Computed values

Q: What does r²SCAN give for Zn2SnSiAs4 (I-4)?
A: The lattice parameter a is 5.740 Å and the unit-cell parameter c is 11.34 Å.

Task: estimate the HSE06 result for the neutral point defect V_P in LiBaP (P63/mmc) (24-atom supercell, referenced to the pure elements) (remark: doubtful: it includes the strain energy of another functional's geometry).
Answer: formation energy 4.16 eV